{"compound": "the Σ13 (510)[001] symmetric tilt grain boundary in fluorite CoSi2", "method": "DFT (r2SCAN)", "remark": "not checked against measurements", "excess energy of the grain boundary per unit area [J m-2]": 1.25, "excess volume per unit area [angstrom]": 0.19}
{"compound": "the Σ27 (115)[1-10] symmetric tilt grain boundary in diamond-cubic C", "method": "RPA", "remark": "not checked against measurements; a coarse k-mesh; a lower structure may exist", "excess energy of the grain boundary per unit area [J m-2]": 2.812}
{"compound": "the Σ13 (320)[001] symmetric tilt grain boundary in bcc Fe", "method": "DFT (r2SCAN)", "remark": "this method missed its lab check; r2SCAN probably overstates its magnetism; may depend on the cell's size", "excess energy of the grain boundary per unit area [J m-2]": 1.226, "excess volume per unit area [angstrom]": 0.30}
{"compound": "(22-41) twin in TaN (WC prototype)", "method": "DFT (r2SCAN)", "remark": "not checked against measurements", "excess energy of the grain boundary per unit area [J m-2]": 3.107, "excess volume per unit area [angstrom]": 0.35}
{"compound": "[1-100]-tilt (11-23) symmetric grain boundary in hexagonal close-packed rhenium", "method": "DFT (PBEsol)", "remark": "the same calculation in r2SCAN missed its lab check", "excess energy of the grain boundary per unit area [J m-2]": 1.603}
{"compound": "(213) twin grain boundary of β-Sn", "method": "DFT (r2SCAN)", "remark": "this method missed its lab check; r2SCAN puts another bulk phase lower; a lower structure may exist; may depend on the cell's size; sensitive to the k-points", "excess energy of the grain boundary per unit area [J m-2]": 0.235, "excess volume per unit area [angstrom]": 0.34}
{"compound": "[11-2] symmetric tilt GB Σ25(534) of body-centred cubic Nb", "method": "RPBE", "remark": "the same calculation in r2SCAN missed its lab check; may depend on the cell's size", "excess energy of the grain boundary per unit area [J m-2]": 1.012}
{"compound": "the Σ27 (115)[1-10] symmetric tilt grain boundary in rock-salt TiN", "method": "DFT (r2SCAN)", "remark": "not checked against measurements", "excess energy of the grain boundary per unit area [J m-2]": 2.491, "excess volume per unit area [angstrom]": 1.18}
{"compound": "the Σ3 (22-1)/(001)[1-10] asymmetric tilt grain boundary in rock-salt HfN", "method": "DFT (r2SCAN)", "remark": "not checked against measurements; a lower structure may exist", "excess energy of the grain boundary per unit area [J m-2]": 1.296, "excess volume per unit area [angstrom]": 0.70}
{"compound": "Σ73 (981)[-111] symmetric tilt grain boundary in bcc Mo", "method": "DFT (r2SCAN)", "remark": "this method missed its lab check", "excess energy of the grain boundary per unit area [J m-2]": 1.485, "excess volume per unit area [angstrom]": 0.13}
{"compound": "Σ15 (5-12)[11-2] symmetric tilt grain boundary in CsCl-type IrAl", "method": "RPBE", "remark": "not checked against measurements", "excess energy of the grain boundary per unit area [J m-2]": 1.339}
{"compound": "(130) twinning interface in monoclinic HfO2", "method": "DFT (r2SCAN)", "remark": "not checked against measurements; a lower structure may exist", "excess energy of the grain boundary per unit area [J m-2]": 1.395, "excess volume per unit area [angstrom]": 0.29}
{"compound": "Σ11 (332)[1-10] symmetric tilt grain boundary in rock-salt TiC", "method": "DFT (PBEsol)", "remark": "not checked against measurements", "excess energy of the grain boundary per unit area [J m-2]": 2.306}
{"compound": "asymmetric (-1 3 -2)/(-1 0 1) grain boundary of C54 TiSi2 with 82° misorientation", "system": "cell setting with a < b < c", "method": "DFT (PBEsol)", "remark": "not checked against measurements; a lower structure may exist", "excess energy of the grain boundary per unit area [J m-2]": 1.03}
{"compound": "(32-53) twin boundary of HCP Ru", "method": "DFT (r2SCAN)", "remark": "this method missed its lab check", "excess energy of the grain boundary per unit area [J m-2]": 2.134, "excess volume per unit area [angstrom]": 0.25}
{"compound": "Σ53 (6-41)[11-2] symmetric tilt grain boundary in fcc Ir", "method": "DFT (PBEsol)", "remark": "the same calculation in r2SCAN missed its lab check", "excess energy of the grain boundary per unit area [J m-2]": 1.974}